[r²SCAN] Ag₄Se₂S (C2/m): number of electrons in occupied 4d states per Ag atom = 9.8, centre of gravity of the occupied Ag 4d states with respect to the Fermi energy = -4.10 eV, number of electrons in occupied 4p states per Se atom = 4.5, centre of gravity of the occupied Se 4p states with respect to the Fermi energy = -3.69 eV, number of electrons in occupied 3p states per S atom = 5.0, centre of gravity of the occupied S 3p states with respect to the Fermi energy = -3.34 eV
[r²SCAN] Mg2InAl (P4/mmm): ωp = 9.00 eV, Fermi velocity vF (rms) = 13.3 ×10⁵ m/s, ρ0λ product = 8.42 ×10⁻¹⁶ Ω m², ωp,min = 8.09 eV, max. plasma freq. = 9.42 eV, resistivity–mean free path product along the best axis = 7.82 ×10⁻¹⁶ Ω m²
[r2SCAN+rVV10 shifted to the HSE06 gap] TlPbTeI (R3m): RI (long-wavelength limit) = 3.10, high-frequency relative permittivity = 9.62, n(589 nm) = 3.83, long-wavelength birefringence = 0.099, birefringence at 589 nm = 0.239, optical absorption edge at 1 μm⁻¹ (direct transitions only) = 1.94 eV
[r2SCAN+rVV10] InGeF₃ (Cm): volume per atom = 20 Å³/atom
[r²SCAN] SnBiF₅ (C2/c): Bi-site Vzz = -15.7 ×10²¹ V/m², EFG asymmetry parameter η at the Bi site = 0.94, Bi quadrupolar coupling constant CQ (absolute value) = 161 MHz, highest pure quadrupole resonance frequency of bismuth = 24.7 MHz, Sn-site Vzz = -17.8 ×10²¹ V/m², EFG asymmetry parameter η at the Sn site = 0.46
[r²SCAN] elpasolite BiKRb₂F₆: me* = 3.50 mₑ
[r²SCAN] Ba9Ge4O (I4/m): theoretical minimum vertical gap between the valence and conduction bands = 0.45 eV
[r2SCAN+U+rVV10] NaCoBr3 (Ama2): volume per atom = 30 Å³/atom